crystal & case & functional & deformation energy of the surface [eV] & deformation energy of the adsorbate [eV] & interaction energy of the deformed adsorbate and surface [eV] & nonlocal dispersion term of the adsorption energy [eV] & zero-point energy change on adsorption [eV] & highest harmonic wavenumber of the adsorbate [cm-1] \\
\hline
GeH$_{4}$ on α-cristobalite SiO$_{2}$ (101) with 4.9 CH$_{3}$ groups bonded to Si per square nanometre & coverage 0.61 per nm², intact & r2SCAN+rVV10 & 0.02 & 0.00 & -0.19 & -0.14 & 0.03 & 2176 \\